Ti₆C₂N (P4₂/mnm, tetragonal) by HISS -> calculated bandgap 0.00 eV
(100)-oriented VWO₄ surface (Pmn2₁, orthorhombic), d_slab = 7.0 Å by r²SCAN -> nearest-neighbor distance averaged over all atoms 1.833 Å, film thickness measured between the outermost atomic centers 7.446 Å, shortest interatomic contact 1.722 Å
V₂NiSe₄, (010)-oriented film, t ≈ 8 Å, outermost Se atoms replaced with Te by GGA-PBEsol -> nearest-neighbor distance averaged over all atoms 2.391 Å, thickness between the outermost atoms 7.736 Å, distance from a substituted site to the nearest host atom in the film 2.502 Å
AlB2-type hafnium diboride (P6/mmm, hexagonal), Al substitutional on Hf (Al(Hf)), doped with 25% aluminum by r²SCAN -> lattice parameter along the a axis 3.086 Å, c-axis lattice parameter 3.496 Å, average distance from the dopant site to its 12 nearest neighbors 2.489 Å, ΔV/V (per-atom volumes) -2.718 %
YPtSi (Pnma), Zr substituting for Y, 1 in 8 by r²SCAN -> substitution energy E_sub 0.49 eV
(100)-oriented VBa₂S₄ surface (I4/mmm, tetragonal), d_slab = 11.5 Å by GGA-PBEsol -> net magnetization 0.12 μB/atom
(101)-oriented In₄ZnPd surface (P4/mmm, tetragonal), d_slab = 7.4 Å by GGA-PBEsol -> average DOS within approximately ±0.2 eV of the Fermi level 0.502 states/eV per atom
AlGa₂N₃ (Cc, monoclinic), C substitutional on N (C(N)) (site 2 of 3), substituted fraction x = 1/24 by r²SCAN -> substitution energy E_sub 4.10 eV
(112̄0)-oriented SnNiMn surface (P6₃/mmc, hexagonal), d_slab = 4.3 Å by PBEsol+DMFT -> calculated bandgap 0.00 eV
(101)-oriented tetragonal dichromium boride surface, d_slab = 9.8 Å by HSE -> average DOS within approximately ±0.2 eV of the Fermi level 0.544 states/eV per atom
(101̄0)-oriented Rh₃Mn₂Sb surface (P3̄m1, trigonal), d_slab = 7.5 Å by HSE (remark: doubtful: it includes the strain energy of another functional's geometry) -> specific surface energy 1.91 J/m^2
Cu3Au-type SnNi₃, Hf substitutional on Sn (Hf(Sn)), substituted fraction x = 1/8 by GGA-PBEsol -> average DOS within approximately ±0.4 eV of the Fermi level 0.799 states/eV per atom
TaLaBa₂O₆ (C2/m, monoclinic), Sc substitutional on Ta (Sc(Ta)), substituted fraction x = 1/4 by r²SCAN -> total spin magnetic moment of the cell 2 Bohr magnetons, maximum spin magnetic moment on a single atom 0.291 Bohr magnetons
CrB-type yttrium monosilicide (Cmcm, orthorhombic), In substitutional on Si (In(Si)), substituted fraction x = 1/16 by r2SCAN+SOC -> average DOS within approximately ±0.4 eV of the Fermi level 0.510 states/eV per atom
Pd₆NiV (P4/mmm, tetragonal) by SevenNet-l3i5 (machine-learned potential) -> V/N 14.6 Å³ per atom
Pd3InAs (P1), Ge substituting for In (site 1 of 2), 1 in 6 by PET-OMAD-S (machine-learned potential) -> substitution energy E_sub 0.05 eV
ordered InSe₀.₂₅S₁.₇₅ (Cm, monoclinic) by HSE06+D3(BJ) (remark: doubtful) -> direction-averaged hole mass mh (harmonic mean) 0.588 m_e
Ru₂ZrBa₃O₉ (P6₃/mmc, hexagonal), W substitutional on Ru (W(Ru)), substituted fraction x = 1/4 by BEEF-vdW (remark: doubtful: it includes the strain energy of another functional's geometry) -> substitution energy E_sub -4.15 eV
SnAu₃P₇ (P2₁/m, monoclinic) by HSE -> calculated widest band gap in the vicinity of the Fermi level 0.504 eV, calculated energy gap between occupied and unoccupied states 0.504 eV
Al₆Ag₂Ni₃Co (I4mm, tetragonal) by PBEsol+SOC (remark: doubtful: it includes the strain energy of another functional's geometry) -> enthalpy of mixing ΔH_mix from the P4/mmm end members Co₂AgAl₃ and Ni₂AgAl₃ 5.829 meV atom⁻¹
(110)-oriented InPd₂Hf surface (P4/mmm, tetragonal), d_slab = 4.7 Å by r²SCAN (remark: doubtful) -> average DOS within approximately ±0.2 eV of the Fermi level 0.753 states/eV per atom
(010)-oriented ordered Mg₀.₅Zn₀.₅S surface (Pnma, orthorhombic), d_slab = 7.3 Å by DFT-LDA (remark: doubtful: the cells may differ in a second way, such as a distortion that only some of them made, so their differences needn't come from the stated change) -> E_vac − E_VBM 6.46 eV
Ta3NbV2C6 (P3m1), neutral C vacancy (site 1 of 6), 48-atom cell by HSE12 -> average DOS within approximately ±0.4 eV of the Fermi level 0.278 states/eV per atom
Au3Cu (Pm-3m), Hg substituting for Au, 4.17% Hg by r²SCAN -> lattice parameter along the a axis 4.021 Å, average distance from the dopant site to its 12 nearest neighbors 2.870 Å, ΔV/V (per-atom volumes) 0.773 %
(010)-oriented InZnGeAs₃ surface (Cm, monoclinic), d_slab = 4.1 Å by SOGGA -> CBM depth below vacuum 3.81 eV
(010)-oriented Bi₂CaO₄ surface (Fdd2, orthorhombic), d_slab = 8.9 Å by BEEF-vdW (remark: doubtful: it includes the strain energy of another functional's geometry) -> specific surface energy 0.59 J/m^2
A15 Ta3Au (Pm-3n), Mn substituting for Au, 1 in 8 by r2SCAN+rVV10 (remark: doubtful: it includes the strain energy of another functional's geometry) -> substitution energy E_sub -0.19 eV
(010)-oriented Ga₂CuAsSe₂ surface (Cmc2₁, orthorhombic), d_slab = 10.3 Å by r²SCAN -> specific surface energy 0.34 J/m^2
Ni₃Cu₂Ge₂ (R3̄m, rhombohedral), neutral Cu vacancy (V(Cu)), 28 atoms/cell by HSE -> average DOS within approximately ±0.4 eV of the Fermi level 0.345 states/eV per atom
Ti4TaGe3 (I4/mcm), neutral Ge vacancy (next to 2 Ta and 8 Ti), 32-atom cell by r²SCAN -> mean outward relaxation of the nearest neighbours around the defect -0.035 Å, max. displacement of host atoms 0.187 Å
Sc2Pt5Zn, (100) film, about 8 Å thick (on the ordered crystal's own axes), with Pd for the outermost Pt by r²SCAN -> average DOS within approximately ±0.2 eV of the Fermi level 0.372 states/eV per atom
Nb5AlSn2 (I4/mcm), (101) surface, 6.9 Å film by PET-OMat-S (machine-learned potential) -> specific surface energy 1.76 J/m^2